{"compound": "unsupported (112) thin film of I41/amd anatase TiO2 with a thickness of 6 metal-atom layers", "system": "H2O coverage of 2 per 29 Å² on each side", "method": "PBEsol on r2SCAN+rVV10 geometries", "remark": "not checked against measurements; these methods wrongly put other TiO2 phases below rutile", "E_rel (refs. bulk P42/mnm rutile and free H2O, 0 K) [meV per cation]": -178.3, "energy of the parent bulk crystal relative to bulk rutile (P42/mnm) [meV per cation]": -63.4}